First-principles data

formula & symmetry & functional & result \\
\hline
ZrRu2Zn & P4/mmm & r2SCAN meta-GGA & density 9.791 g/cm³; mean distance to the nearest neighbour 2.707 Å; lattice constant a 4.308 Å; lattice constant c 3.279 Å; mean distance from the Ru site to its 12 nearest neighbours 2.820 Å \\
TaTiN & P-3m1 & PBEsol+DMFT & calculated band gap 0.00 eV \\